{"compound": "K3(CO3)F", "space_group": "R-3c", "system": "(0001) surface, ending in half a plane of F over K3CO3", "method": "r²SCAN", "F surface-atom displacement along the outward normal, referenced to the slab center [Å]": -0.21}
{"compound": "(001)-oriented Mg5Rh4Au surface", "space_group": "P4/mmm, tetragonal", "system": "top layer a half-occupied layer of Au, then Mg", "method": "r²SCAN", "Au surface-atom displacement along the outward normal, referenced to the slab center [Å]": -0.17}
{"compound": "NiV2Te2O10", "space_group": "P-1", "system": "(001) surface, ending in O over O and V", "method": "r2SCAN+U", "O surface-atom displacement along the outward normal, referenced to the slab center [Å]": 0.18}
{"compound": "(001)-oriented SrPtIn6 surface", "space_group": "P4/mmm, tetragonal", "system": "top layer a half-occupied layer of Sr, then In", "method": "r²SCAN", "Sr surface-atom displacement along the outward normal, referenced to the slab center [Å]": -0.59}
{"compound": "(111)-oriented CsCl-type ScRu surface", "system": "top layer a half-occupied layer of Ru, then Sc", "method": "r²SCAN", "Ru surface-atom displacement along the outward normal, referenced to the slab center [Å]": -0.49}
{"compound": "(001)-oriented Pd2Al surface", "space_group": "Pnma, orthorhombic", "system": "top layer Pd, then Al", "method": "r²SCAN", "Pd surface-atom displacement along the outward normal, referenced to the slab center [Å]": -0.15}
{"compound": "(110)-oriented TiNiCuIn surface", "space_group": "F-43m, cubic", "system": "top layer TiNiCuIn, then TiNiCuIn", "method": "r²SCAN", "Ti surface-atom displacement along the outward normal, referenced to the slab center [Å]": -0.06, "Ni surface-atom displacement along the outward normal, referenced to the slab center [Å]": -0.20, "Cu surface-atom displacement along the outward normal, referenced to the slab center [Å]": -0.04, "In surface-atom displacement along the outward normal, referenced to the slab center [Å]": 0.17}
{"compound": "(101)-oriented MnNbS5 surface", "space_group": "P2_1/m, monoclinic", "system": "top layer S, then S, S and S", "method": "r2SCAN+rVV10", "S surface-atom displacement along the outward normal, referenced to the slab center [Å]": 0.14}
{"compound": "(10-17)-oriented MgZnO2 surface", "space_group": "R-3m, rhombohedral", "system": "top layer a half-occupied layer of Zn, then O", "method": "r²SCAN", "Zn surface-atom displacement along the outward normal, referenced to the slab center [Å]": -0.17}
{"compound": "MoTe2", "space_group": "P-6m2", "system": "(0001) surface, ending in Te over Mo", "method": "r2SCAN+rVV10", "Te surface-atom displacement along the outward normal, referenced to the slab center [Å]": 0.00}
{"compound": "(10-1)-oriented In4(P2S6)3 surface", "space_group": "P2_1/c, monoclinic", "system": "top layer S (out of In2P2S6), then PS3 (out of InP2S6), InPS3 (out of InP2S6), In2P2S5 (out of In2P2S6) and InP2S6", "method": "r2SCAN+rVV10", "S surface-atom displacement along the outward normal, referenced to the slab center [Å]": 0.37}
{"compound": "(110)-oriented Sc2SbTe surface", "space_group": "P4/mmm, tetragonal", "system": "top layer Sc2SbTe, then Sc2SbTe", "method": "r2SCAN+rVV10", "Sc surface-atom displacement along the outward normal, referenced to the slab center [Å]": -0.18, "Sb surface-atom displacement along the outward normal, referenced to the slab center [Å]": 0.18, "Te surface-atom displacement along the outward normal, referenced to the slab center [Å]": 0.23}
{"compound": "(111)-oriented WMo3 surface", "space_group": "Fm-3m, cubic", "system": "top layer a half-occupied layer of Mo, then Mo and W", "method": "r²SCAN", "Mo surface-atom displacement along the outward normal, referenced to the slab center [Å]": -0.33}
{"compound": "(011)-oriented Hf2N2S surface", "space_group": "Immm, orthorhombic", "system": "top layer N, then Hf", "method": "r²SCAN", "N surface-atom displacement along the outward normal, referenced to the slab center [Å]": -0.07}
{"compound": "(010)-oriented VP2O7 surface", "space_group": "Fdd2, orthorhombic", "system": "top layer O, then P", "method": "r2SCAN+U", "O surface-atom displacement along the outward normal, referenced to the slab center [Å]": 0.01}
{"compound": "Heusler Cu2HfAl", "space_group": "Fm-3m", "system": "(100) surface, ending in half a plane of Cu over HfAl", "method": "r²SCAN", "Cu surface-atom displacement along the outward normal, referenced to the slab center [Å]": -0.19}
{"compound": "ScCu2Al", "space_group": "Fm-3m", "system": "(110) surface, ending in ScCu2Al over ScCu2Al", "method": "r²SCAN", "Sc surface-atom displacement along the outward normal, referenced to the slab center [Å]": 0.17, "Cu surface-atom displacement along the outward normal, referenced to the slab center [Å]": -0.11, "Al surface-atom displacement along the outward normal, referenced to the slab center [Å]": -0.12}
{"compound": "(10-10)-oriented La3CoGaS7 surface", "space_group": "P6_3, hexagonal", "system": "top layer S, then S and La", "method": "r²SCAN", "S surface-atom displacement along the outward normal, referenced to the slab center [Å]": -0.23}
{"compound": "(011)-oriented K2B12F12 surface", "space_group": "C2/c, monoclinic", "system": "top layer F (out of B2F), then a half-occupied layer of F, F (out of 3 F), B, B, BF, F, 2 F (out of 3 F), a half-occupied layer of F, 2 B (out of B2F) and BF", "method": "r²SCAN", "F surface-atom displacement along the outward normal, referenced to the slab center [Å]": 0.02}
{"compound": "(14-50)-oriented Zr3Pt4 surface", "space_group": "R-3, rhombohedral", "system": "top layer Pt, then Zr", "method": "r²SCAN", "Pt surface-atom displacement along the outward normal, referenced to the slab center [Å]": -0.25}
{"compound": "(021)-oriented CsUVO6 surface", "space_group": "P2_1/c, monoclinic", "system": "top layer O (out of CsUV2O9), then CsUV2O8 (out of CsUV2O9) and O", "method": "r²SCAN", "O surface-atom displacement along the outward normal, referenced to the slab center [Å]": -0.24}
{"compound": "MgHg3Se4", "space_group": "I-42m", "system": "(001) surface, ending in half a plane of Hg over 2 Se", "method": "r2SCAN+rVV10", "Hg surface-atom displacement along the outward normal, referenced to the slab center [Å]": -1.32}
{"compound": "(100)-oriented PaP2 surface", "space_group": "P4/nmm, tetragonal", "system": "top layer PaP2, then PaP2", "method": "r²SCAN", "Pa surface-atom displacement along the outward normal, referenced to the slab center [Å]": -0.25, "P surface-atom displacement along the outward normal, referenced to the slab center [Å]": 0.05}
{"compound": "(100)-oriented Ti5AlSb2 surface", "space_group": "I4/mcm, tetragonal", "system": "top layer Ti, then Sb", "method": "r²SCAN", "Ti surface-atom displacement along the outward normal, referenced to the slab center [Å]": -0.36}